Mg8LaSb6 in R-3, (10-11) facet, slab thickness = 13.3 Å | WC | density of states within about 0.2 eV of the Fermi level 0.368 states/eV per atom